Calculated properties

Calculations on Al₂AsSb in P4/mmm, #123 (at 2 GPa) with TPSS yield a volume of 20.6 Å³/atom. Calculations on ZrWTaC₃ in P3m1, #156 with r²SCAN (remark: doubtful: it includes the strain energy of another functional's geometry) yield a formation energy of -0.57 eV/atom.